Simulation summary

Formula & Symmetry & Case & Method & Result \\
\hline
Ba2ZrTiO6 & P4/mmm & +2.4% uniaxial strain along [110] & rigid-ion Morse (force field) & total energy per atom referenced to zero strain 5.880 meV per atom; uniaxial stress σ (positive in tension) 5.619 GPa \\
CaFeSi2O6 & C2/c & -1.5% uniaxial strain along [001] & PET-OMat-S (machine-learned potential) & total energy per atom referenced to zero strain 1.034 meV per atom; uniaxial stress σ (positive in tension) -1.849 GPa \\
Cs2AgScCl6 & P4/mmm & +0.75% biaxial strain in the (001) plane & SevenNet-0+D3(BJ) (machine-learned potential) & total energy per atom referenced to zero strain 0.666 meV per atom; average of the two in-plane principal stresses (tension taken as positive) 0.482 GPa \\
YLaCl6 & P-6 & under biaxial strain of +1% in the (0001) plane & r2SCAN & total energy per atom referenced to zero strain 0.332 meV per atom; average of the two in-plane principal stresses (tension taken as positive) 0.329 GPa \\
WIn2B2 & Imm2 & +3.38% [100]/[010] shear strain & PET-OMat-S (machine-learned potential) & total energy per atom referenced to zero strain 0.987 meV per atom; stress in shear 0.662 GPa \\
C54 TiSi2 & - & +1.2% uniaxial deformation along [010] & PBE & total energy per atom referenced to zero strain 1.783 meV per atom; uniaxial stress σ (positive in tension) 3.486 GPa \\
SnGeSi2O8 & Imm2 & +2% biaxial strain parallel to (010), zero out-of-plane strain & PBEsol & total energy per atom referenced to zero strain 15.92 meV per atom; average of the two in-plane principal stresses (tension taken as positive) 13.01 GPa \\
Bi3SbTe6 & R3m & -0.8% biaxial strain in the (0001) plane & PBE+D3(BJ) & total energy per atom referenced to zero strain 0.870 meV per atom; average of the two in-plane principal stresses (tension taken as positive) -0.529 GPa \\
Y6ScInN8 & C2/m & +1.5% uniaxial deformation along [001] & PET-OMat-S (machine-learned potential) & total energy per atom referenced to zero strain 2.410 meV per atom; uniaxial stress σ (positive in tension) 3.657 GPa \\
Pb2MgMoO6 & I4/m & under biaxial strain of -3% in the (001) plane & LDA & total energy per atom referenced to zero strain 15.38 meV per atom; average of the two in-plane principal stresses (tension taken as positive) -7.008 GPa \\
Ti3Al & P63/mmc & +1.2% shear strain between [0001] and [1-100] & MEAM (force field) & total energy per atom referenced to zero strain 0.347 meV per atom; stress in shear 0.545 GPa \\
Ag5Pb2O6 & P-31m & -2.4% uniaxial deformation along [0001] & PET-OMat-S (machine-learned potential) & total energy per atom referenced to zero strain 3.262 meV per atom; uniaxial stress σ (positive in tension) -2.705 GPa \\
KLaSn2O6 & P4/mmm & +1.6% biaxial strain in the (100) plane, other dimensions held & PBEsol & total energy per atom referenced to zero strain 7.328 meV per atom; average of the two in-plane principal stresses (tension taken as positive) 5.626 GPa \\
beta-tin Si & - & [110] axis strained by +4.5%, remaining dimensions unchanged & MACE-MPA-0 (machine-learned potential) & total energy per atom referenced to zero strain 14.34 meV per atom; uniaxial stress σ (positive in tension) 6.530 GPa \\
Cd6SSe5 & P3m1 & +2.25% [0001]/[11-20] shear strain & PBE & total energy per atom referenced to zero strain 0.598 meV per atom; stress in shear 0.289 GPa \\
Al2CoCu & P4/mmm & +0.8% uniaxial deformation along [110] & MACE-MPA-0 (machine-learned potential) & total energy per atom referenced to zero strain 0.454 meV per atom; uniaxial stress σ (positive in tension) 1.483 GPa \\
SnSiGe2 & P-4m2 & +1.2% uniaxial strain along [001] & GFN1-xTB (tight binding) & total energy per atom referenced to zero strain 0.653 meV per atom; uniaxial stress σ (positive in tension) 0.703 GPa \\
high-temperature clinoenstatite (MgSiO3) & C2/c & under biaxial strain of +3% in the (001) plane & PBE & total energy per atom referenced to zero strain 9.886 meV per atom; average of the two in-plane principal stresses (tension taken as positive) 4.502 GPa \\
Ag8Cu7Al & P3m1 & -0.75% uniaxial deformation along [11-20] & PET-OMat-S (machine-learned potential) & total energy per atom referenced to zero strain 0.237 meV per atom; uniaxial stress σ (positive in tension) -0.686 GPa \\
TaNb6N7 & P-6m2 & under biaxial strain of +1.2% in the (0001) plane & PBE & total energy per atom referenced to zero strain 6.759 meV per atom; average of the two in-plane principal stresses (tension taken as positive) 8.406 GPa \\
AlN & - & under biaxial strain of +1.6% in the (11-20) plane & PBEsol & total energy per atom referenced to zero strain 6.541 meV per atom; average of the two in-plane principal stresses (tension taken as positive) 6.353 GPa \\
WMo3C4 & Pmm2 & +2.4% biaxial strain in the (001) plane, other dimensions held & SevenNet-0 (machine-learned potential) & total energy per atom referenced to zero strain 31.26 meV per atom; average of the two in-plane principal stresses (tension taken as positive) 18.73 GPa \\
Ru2Cu3 & R-3m & under biaxial strain of -0.5% in the (0001) plane & CHGNet 0.3.0 (machine-learned potential) & total energy per atom referenced to zero strain 0.465 meV per atom; average of the two in-plane principal stresses (tension taken as positive) -1.152 GPa \\
monoclinic ZrO2 & - & under biaxial strain of +0.75% in the (001) plane & rigid-ion Morse (force field) & total energy per atom referenced to zero strain 2.198 meV per atom; average of the two in-plane principal stresses (tension taken as positive) 3.973 GPa \\
PtNi3Ge4 & Pmc21 & +3% uniaxial deformation along [100] & SevenNet-0 (machine-learned potential) & total energy per atom referenced to zero strain 2.023 meV per atom; uniaxial stress σ (positive in tension) 1.645 GPa \\
InGaN2 & P3m1 & +1.5% biaxial strain parallel to (0001), zero out-of-plane strain & LDA & total energy per atom referenced to zero strain 6.415 meV per atom; average of the two in-plane principal stresses (tension taken as positive) 5.338 GPa \\
Sn3S2Se & Immm & under biaxial strain of -3% in the (100) plane & PET-OMAD-S (machine-learned potential) & total energy per atom referenced to zero strain 13.08 meV per atom; average of the two in-plane principal stresses (tension taken as positive) -2.933 GPa \\
rutile TiO2 & P42/mnm & under biaxial strain of +1.2% in the (100) plane & Buckingham (force field) & total energy per atom referenced to zero strain 2.760 meV per atom; average of the two in-plane principal stresses (tension taken as positive) 3.597 GPa \\
Pb4SnSe5 & I4/mmm & -3% biaxial strain in the (001) plane & GFN1-xTB (tight binding) & total energy per atom referenced to zero strain 43.81 meV per atom; average of the two in-plane principal stresses (tension taken as positive) -9.672 GPa \\
cubic BaTiO3 & - & -3% uniaxial deformation along [111] & r2SCAN & total energy per atom referenced to zero strain 12.61 meV per atom; uniaxial stress σ (positive in tension) -10.26 GPa \\
MgZn3O4 & Pm & +2.25% [001]/[100] shear strain & LDA+U & total energy per atom referenced to zero strain 0.747 meV per atom; stress in shear 0.913 GPa \\
Ge3SiO8 & P2 & under biaxial strain of +1% in the (001) plane & PBE & total energy per atom referenced to zero strain 2.184 meV per atom; average of the two in-plane principal stresses (tension taken as positive) 4.146 GPa \\